Calculated properties

DFT-r2SCAN predicts that Ni$_{2}$In$_{5}$Sn in Amm2, no. 38 has an energy of formation of -0.10 eV per atom. r2SCAN+rVV10 gives NiTcI$_{6}$ in P4$_{2}$/m, no. 84 an energy of formation of -0.22 eV per atom.